Within r2SCAN, MgRh2Si (P4/mmm) is found to have a calculated band gap of 0.00 eV.
Ba$_{2}$Mg$_{16}$In (R3m) was studied in r2SCAN, where its calculated band gap equals 0.00 eV.
Tl$_{2}$CaO$_{4}$ (Cmcm) was studied in HSE06, where its calculated band gap equals 1.03 eV.
Within HSE06, Cs$_{4}$Au$_{6}$S$_{5}$ (P31m) is found to have a calculated band gap of 3.12 eV.
ZrIr$_{2}$Cu (P4/mmm) was studied in r2SCAN, where its calculated band gap equals 0.00 eV.
Sr3Mn2TiO9 (P-3m1) was studied in r2SCAN+U, where its calculated band gap equals 1.64 eV.
Cs2HgZn3F12 (C2/m) was studied in HSE06, where its calculated band gap equals 0.00 eV.
Within HSE06, C10H14O3Se (P-1) is found to have a calculated band gap of 4.70 eV.
Within HSE06, Ca$_{2}$ZrSnN$_{4}$ (P2/m) is found to have a calculated band gap of 2.15 eV.
BaPtAl (Pnma) was studied in r2SCAN, where its calculated band gap equals 0.00 eV.
Within HSE06, C$_{7}$H$_{9}$ClO$_{3}$ (P2$_{1}$) is found to have a calculated band gap of 4.40 eV.
Ba$_{3}$Zr$_{2}$VO$_{9}$ (C2/m) was studied in HSE06, where its calculated band gap equals 2.65 eV.
Within r2SCAN, Ce(IO$_{3}$)$_{3}$ (P2$_{1}$/c) is found to have a calculated band gap of 0.87 eV.
Within HSE06, Ba$_{2}$LaTeO$_{6}$ (C2/m) is found to have a calculated band gap of 0.00 eV.
KAgThS3 (Cmcm) was studied in HSE06, where its calculated band gap equals 3.35 eV.
ZnInGaSe4 (I-4) was studied in HSE06, where its calculated band gap equals 2.18 eV.